Simulation summary

We ran RPBE//r2SCAN+rVV10 on the etch step (*O)2SiF2 + HF(g) → (*O)SiF3 + *OH (HF breaking the Si-O back bond, with a neighbouring group of the surface as the proton's relay) on amorphous SiO$_{2}$ surface bearing 4.1 OH per square nanometre (at a site where one Si atom starts bonded to F at 1.58, F at 1.58, O at 1.59, O at 1.61 Å, 1.45 nm² cell) (remark: r2SCAN+rVV10 missed its lab check on barriers; one patch of a glass that a learned potential made; one site of one small amorphous model; the surface is metastable, as it has a lower form) and found that its activation barrier (from the adsorbed state) is 2.36 eV and its transition-state energy (relative to the separated reactants) is 2.03 eV.

When the etch step (*Si)2(*SiF)SiF + H2O(g) → (*Si)2SiF(OH) + *SiHF (H2O breaking the Si-Si dimer bond) on Si(100)-(2×1):F with one F per dimer atom (1.18 nm² cell) is calculated with HSE06-D3(BJ)//r2SCAN+rVV10 (remark: r2SCAN+rVV10 missed its lab check on barriers), the activation barrier (from the adsorbed state) is 1.10 eV, the transition-state energy (relative to the separated reactants) is 0.68 eV and the reverse barrier is 1.81 eV.